DFT results

formula & space group & functional & theoretical energy gap [eV] \\
\hline
K$_2$O$_4$S & P6$_3$mc & DD-r2SCANH & 9.47 \\
BiCuSe$_2$ & P3m1 & HSE06 & 0.80 \\
CuLi$_5$Se$_3$ & Imm2 & r2SCANh & 3.12 \\
δ-AlHO$_2$ & Pmn2$_1$ & HSE06 & 7.69 \\
Al$_7$Ni$_3$O$_{24}$Yb$_6$ & C2/c & r2SCAN+U & 0.86 \\
AlLiS$_4$Si & I$\bar{4}$ & GW (G₀W₀@r2SCAN) & 5.32 \\
BrI$_4$KSr$_2$ & I4/mcm & an optimally tuned hybrid with spin-orbit coupling & 5.68 \\
ClCuPtTe$_2$ & P3m1 & r2SCAN+rVV10 & 0.47 \\
KB3O5 & Cc & HSE06 & 6.32 \\
normal spinel Mg$_2$O$_4$Ti & Fd$\bar{3}$m & HSE06 & 6.30 \\
BaCuO$_2$ & Pnma & PBEsol & 0.42 \\
Hg$_2$MoO$_4$ & P2/c & HSE06 & 2.78 \\